DFT results

amorphous InGaZnO4 quenched at 270 K/ps, O atom (bonded to 1 In, 1 Ga and 1 Zn; to 2 In, 1 Ga and 1 Zn without the defect; 3.40 Å from the defect) at interstitial H (charge -1; as H on metal; nearest metals In at 1.9 Å, In at 1.9 Å, Zn at 2.9 Å, Ga at 3.1 Å and Zn at 3.7 Å) | r2SCAN (remark: such values missed their lab check; a learned potential made the glass; usually not the lowest form at this charge) | ¹⁷O NMR quadrupolar coupling parameter C_Q 2.63 MHz | asymmetry η_Q of the quadrupole coupling tensor 0.24